Calculations on a neutral Pd vacancy (next to 2 Ge, 4 Pt and 4 Si) in Pd2Pt2GeSi3 (Pm) (32-atom cell) with GGA-PBE yield an average DOS within approximately ±0.4 eV of the Fermi level of 0.283 states/eV per atom. Calculations on tetragonal RbKCl2(110) (P4/mmm) (19.7 Å film) with r2SCAN+SOC (remark: doubtful: it includes the strain energy of another functional's geometry) yield a γ_surf of 0.13 J/m². With GGA-PBE, we obtain for an isolated sheet of Ge2AsP a lattice constant a of 3.734 Å, a b-axis length of 21.83 Å, a mean nearest-neighbor separation of 2.401 Å, a thickness d from the bottommost to the topmost atom of 5.040 Å and a Ge–neighbour distance averaged over the 4 closest atoms of 2.447 Å. With SevenNet-0 (machine-learned potential), we obtain for B2 CoAl(110) (4.0 Å film) a γ_surf of 2.23 J/m². Calculations on Ge substituting for As in ilmenite-type LiAsO3 (R-3) (1 in 8) with RPBE+D3 (remark: doubtful: it includes the strain energy of another functional's geometry) yield a substitution energy of 0.80 eV. With HSE, we obtain for Mn_Fe in rhombohedral FeAlO3 (R32) (1 in 8) a calculated widest band gap in the vicinity of the Fermi level of 1.924 eV, a calculated E_LUMO − E_HOMO of 1.540 eV, a total magnetic moment per cell of 1 Bohr magnetons and a maximum atom-resolved spin moment of 3.934 Bohr magnetons. Calculations on an isolated sheet of Mo2Se3S with rSCAN (remark: doubtful) yield an ionization potential of 5.52 eV. With GGA-PBEsol, we obtain for Ni_Mn^{0} in tetragonal MnCo4Ni3 (P-4m2) (32-atom cell) an average DOS within approximately ±0.4 eV of the Fermi level of 1.242 states/eV per atom, a spin polarisation of the electronic states near the Fermi level of -38.35 %, a total magnetic moment per cell of 42.11 Bohr magnetons and a maximum atom-resolved spin moment of 2.701 Bohr magnetons. Calculations on the (110) surface of TiGeSi (F222) (4.2 Å film) with r²SCAN yield a mean nearest-neighbor separation of 2.492 Å, a geometric slab thickness excluding atomic radii of 3.258 Å and a shortest nearest-neighbor distance of 2.465 Å. With GGA-PBEsol, we obtain for orthorhombic Pt2GeSi(100) (Pmma) (9.8 Å film) a mean nearest-neighbor separation of 2.454 Å, a geometric slab thickness excluding atomic radii of 7.633 Å and a shortest nearest-neighbor distance of 2.408 Å. With DFT-LDA, we obtain for Y4Sc2In2SN7 (Imm2) (far pair) a calculated E_LUMO − E_HOMO of 0.000 eV. Calculations on V_Ti^{0} in orthorhombic TiNiSi2 (Pmmn) (32-atom cell) with GGA-PBEsol yield an average outward displacement of the defect's nearest neighbors of -0.104 Å and a largest displacement magnitude among host-lattice atoms of 0.331 Å. Calculations on rock salt LiI(110) (6.4 Å film) with GGA-PBE yield a conduction band minimum below the vacuum level of 2.34 eV. When LiI (Fm-3m) is measured, the electron affinity is 1.4 eV. With GGA-PBEsol, we obtain for O_i^{0} in monoclinic Sc4InN5 (C2/m) (30-atom cell) a largest displacement magnitude among host-lattice atoms of 0.382 Å. With DFT-LDA, we obtain for orthorhombic AgCuS(100) (Cmcm) (5.8 Å film) a conduction band minimum below the vacuum level of 4.08 eV. With r2SCAN+D3(BJ), we obtain for monoclinic W3S3TeSe2 (Cm) a harmonic mean of the directional hole effective masses of 0.769 m_0. With LAK, we obtain for orthorhombic CoMg2Zn2O5 (Imm2) a net magnetization of 0.30 μ_B/atom. Calculations on monoclinic MoReNi4(100) (C2/m) (11.5 Å film) with GGA-PBEsol yield an average DOS within approximately ±0.2 eV of the Fermi level of 0.982 states/eV per atom. With GGA-PBEsol, we obtain for ferroelectric LiTaO3(11-20) (7.7 Å film) an ionization potential of 7.02 eV. With DFT-LDA, we obtain for orthorhombic CoCrS2Br2 (Pmm2) a net magnetization of 0.49 μ_B/atom. With GGA-PBEsol, we obtain for rhombohedral Cd2SSe(11-20) (R3m) (6.3 Å film) an ionization potential of 5.73 eV. With MACE-MPA-0 (machine-learned potential), we obtain for Pt2InAs (Pmn21) a volume of 18.5 Å3/atom. With HSE06@PBE, we obtain for orthorhombic LiO4Cl (Cmcm) a calculated band gap Eg of 7.96 eV. Calculations on an isolated sheet of rhombohedral Hf3SSe5 (R3) (1 layer) with DFT-LDA (remark: doubtful: it includes the strain energy of another functional's geometry) yield an E_form of -1.33 eV per atom.